unsupported (011) nanosheet comprising 8 cationic layers of m-HfO₂ (P21/c), with 1 H2O taken up on each face per 37 Å² cell by r2SCAN+rVV10 (remark: not checked against measurements) => longitudinal surface stress along the 5.09 Å edge of the surface cell (negative if compressive) -1.81 N/m, surface stress σs perpendicular to the 5.09 Å cell vector (negative if compressive) 1.93 N/m, absolute shear surface stress along the 5.09 Å lattice vector 0.13 N/m